Q: What does PBEsol on r2SCAN geometries give for Ru migration by the interstitial mechanism in Ta5N6 (space group P63/mcm) (remark: not checked against measurements; a lower path may be missing; may be a little too low, as the path may rely on the cell's periodic images)?
A: The Em in the (001) plane is 3.48 eV, the upper-bound activation energy for migration in three dimensions is 5.25 eV and the formation energy of the highest transition state for Ru migration, referenced to bulk Ru is 7.60 eV.

Q: What does DFT (PBEsol) give for Sb_i diffusion in baddeleyite (zirconium(IV) oxide) (path: the lowest for long-range travel within one plane, charge -1) (remark: not checked against measurements)?
A: The diffusion energy barrier is 1.60 eV.

Task: estimate the PBEsol on r2SCAN geometries result for Ag migration by the interstitial mechanism in Mo3Si (space group Pm-3n) (remark: not checked against measurements).
Answer: migration barrier in all three dimensions 1.12 eV, formation energy of the highest transition state for Ag migration, referenced to bulk Ag 9.07 eV, energy cost of the true interstitial over the most stable form, where it replaces a host atom on its site 0.00 eV and diffusion barrier between interstitial sites, excluding paths that rest on a host atom's site 1.31 eV

Task: estimate the DFT (PBEsol) result for diffusion of the pair of substitutional Ti and a vacancy on Al sites in bulk Al3Sc (remark: the same calculation in r2SCAN missed its lab check; not relaxed in its magnetic state).
Answer: energy barrier for migration 1.09 eV